Computed values

monoclinic CrAsSe4 (P2/m), sheet, 2-layer stack
functional: LDA
calculated band gap E_g: 0.00 eV

rock-salt magnesium selenide (Fm-3m), (001) slab, d_slab = 16.3 Å
functional: r²SCAN
calculated band gap E_g: 2.52 eV
experiment: bulk MgSe (zinc blende, F-43m): band gap 4.05 eV (300 K)